First-principles data

r²SCAN+rVV10 predicts that As4MgSn2Zn in I-4, no. 82 has a volume of 26.1 Å3/atom. r2SCAN predicts that YScB4 in P6/mmm has a shear modulus of 179 GPa and a Young's modulus (Y) of 404 GPa. r2SCAN predicts that Be4Ru(150) in Cmcm, no. 63 has a workfunction of 5.04 eV. vdW-DF3-opt2 gives Rb2Zn2O3 in P21/c a density of 5.22 g cm⁻³ and an energy relative to competing phases of 41 meV atom⁻¹. r²SCAN+U gives HfO6V2 in C2/m, no. 12 (remark: without LO-TO splitting) a highest phonon wavenumber at q = 0 (without LO–TO splitting) of 971 1/cm. r2SCAN predicts that BeGeO4Pb in Cm, no. 8 has a formation energy of -2.01 eV atom⁻¹. r2SCAN gives Ba3(AsO4)2 in R-3m a r2SCAN phonon thermal conductivity in the a direction at 300 K from Boltzmann transport theory of 1.37 W/(m K), a κ_ph(300 K) parallel to b from the Peierls–Boltzmann equation at the r²SCAN level of 1.37 W/(m K), a r2SCAN BTE lattice thermal conductivity along c at 300 K of 1.71 W/(m K), a Λ at κ_cum/κ_L = 0.5 (r2SCAN phonon BTE, 300 K) of 10.3 nm, an isotropic average of the lattice thermal conductivity tensor at 300 K without isotopic disorder (phonon Boltzmann equation, r2SCAN meta-GGA) of 1.48 W/(m K) and a 4ph scattering rate Γ_4ph normalised by the total rate for heat-carrying modes at 300 K (BTE with r2SCAN force constants) of 21.7 %. r2SCAN predicts that Hf6N2O in P-31m, no. 162 has a shear modulus of 126 GPa and a Young's modulus (Y) of 310 GPa. r2SCAN gives the (001) surface of MgHgZn2Se4 in I-4 a surface energy per unit area of 0.38 J/m^2. derived from AMSET without the carriers' screening of phonons (r²SCAN's bands fitted to HSE06's, with spin-orbit coupling), and from the phonons' Boltzmann equation (r²SCAN) predicts that cotunnite-type H2Sr in Pnma, no. 62 has a maximum p-type thermoelectric figure of merit at 900 K (κ_L scaled from 300 K) of 0.12. r2SCAN predicts that K2MgTe2 in Ibam, no. 72 has a total magnetic moment per atom of 0.00 Bohr magnetons per atom. Meep, on r²SCAN predicts that IrAl3 in P63/mmc (gap: HSE06) has a two-pitch best-focus delta of the mask of 5.3 nm and a dense-line contrast of the mask of 94.0 %. r2SCAN gives Ag2HgS3SnTe(110) in Cm, no. 8 a surface energy per unit area of 0.28 J/m^2. r2SCAN gives Li3BN2 in P42/mnm (gap: HSE06, wavelength: 589, thickness: 500) a calculated Kane energy parameter of the lowest vertical band-to-band transition of 1.52 eV. r2SCAN predicts that Al2CTi6 in Fm-3m, no. 225 (remark: the magnetic order is undecided) has a total magnetic moment per atom of 0.27 Bohr magnetons per atom. G0W0 from r²SCAN gives tetragonal BaO3Ti in P4mm, no. 99 a minimum vertical gap from one-shot GW before the excitonic correction of 3.92 eV. HSE06 gives Cu2O3Sr in Cmmm, no. 65 (temperature: 300) a Γ_4ph/Γ_total of heat-carrying modes (300 K, BTE, HSE06) of 7.8 % and a Λ_50 at 300 K (phonon BTE, HSE06) of 14.2 nm. r2SCAN predicts that Ge4Zr5(100) in P4_12_12, no. 92 has a surface energy per unit area of 1.79 J/m^2. r2SCAN predicts that Pr3Nd2Te6 in C2/m has a reflectance contrast between polarisations at 633 nm of 0 points. r2SCAN predicts that LiNbO3-type MgTiO3 in R3c has a r2SCAN phonon thermal conductivity in the a direction at 600 K from Boltzmann transport theory of 6.22 W/(m K), a κ_ph(600 K) parallel to b from the Peierls–Boltzmann equation at the r²SCAN level of 6.22 W/(m K), a r2SCAN BTE lattice thermal conductivity along c at 600 K of 5.83 W/(m K), a Λ at κ_cum/κ_L = 0.5 (r2SCAN phonon BTE, 600 K) of 12.3 nm, an isotropic average of the lattice thermal conductivity tensor at 600 K without isotopic disorder (phonon Boltzmann equation, r2SCAN meta-GGA) of 6.11 W/(m K) and a 4ph scattering rate Γ_4ph normalised by the total rate for heat-carrying modes at 600 K (BTE with r2SCAN force constants) of 8.2 %. r2SCAN predicts that Ag2CdGa2Se8Zn3(001) in P1, no. 1 has a surface energy per unit area of 0.33 J/m^2. r2SCAN gives palladosilicide (Pd2Si) a shear modulus of 54 GPa and a Young's modulus (Y) of 147 GPa. r²SCAN+rVV10 predicts that Mn2FeO5 in Cmcm has a volume of 10.8 Å3/atom. r²SCAN+rVV10 gives Ba2Ag2Te3 in C2/m a r2SCAN phonon thermal conductivity in the a direction at 300 K from Boltzmann transport theory of 0.49 W/(m K), a κ_ph(300 K) parallel to b from the Peierls–Boltzmann equation at the r²SCAN level of 0.56 W/(m K), a r2SCAN BTE lattice thermal conductivity along c at 300 K of 0.50 W/(m K), a Λ at κ_cum/κ_L = 0.5 (r2SCAN phonon BTE, 300 K) of 20.3 nm, an isotropic average of the lattice thermal conductivity tensor at 300 K without isotopic disorder (phonon Boltzmann equation, r2SCAN meta-GGA) of 0.51 W/(m K) and a 4ph scattering rate Γ_4ph normalised by the total rate for heat-carrying modes at 300 K (BTE with r2SCAN force constants) of 23.3 %. r²SCAN+rVV10 predicts that K2Li2Te5 in Cmcm, no. 63 has a formation energy of -0.82 eV atom⁻¹. G0W0 from r²SCAN gives Cd3Ti4 in I4/mmm, no. 139 (start: r²SCAN) a G0W0 quasiparticle lifetime of electrons 2 eV above the Fermi level of 3.9 fs, a λ_IMFP of electrons at an energy of 2 eV (G0W0) of 0.9 nm, a τ_h at 2 eV (G₀W₀) of 3.4 fs, a hole IMFP at 2 eV (G0W0) of 1.4 nm and a λ_IMFP of electrons at an energy of 5 eV (G0W0) of 0.5 nm. Boltzmann equation in r²SCAN+U predicts that Cu5O10P2 in P-1, no. 2 (temperature: 300) has a mean relative phonon linewidth at 300 K (r2SCAN+U) of 5.9 % and a relative contribution of phonon coherences to the lattice thermal conductivity at 300 K (BTE, r2SCAN+U) of 30.00 %. r2SCAN predicts that GaZrSe in P4/nmm has a formation energy of -1.08 eV atom⁻¹. r2SCAN gives BS3Tb in Pna2_1, no. 33 (remark: 4f moments left out) a total magnetic moment per atom of 0.00 Bohr magnetons per atom. PBE0 gives Na3O6Sr2Ta in Fddd, no. 70 a calculated E_g of 6.07 eV. r2SCAN predicts that Nb4O9Sr2Zr in P4/mmm, no. 123 has a total magnetic moment per atom of 0.00 Bohr magnetons per atom. r2SCAN gives Al4Fe3Mn2 in P-3m1, no. 164 a highest magnetic moment on any atom of 3.29 μ_B, a spontaneous magnetization of 1.33 T, a magnitude of the spin polarization at the Fermi level of 31 % and an energy by which FM order is favored over the best competing order of 73 meV per magnetic atom.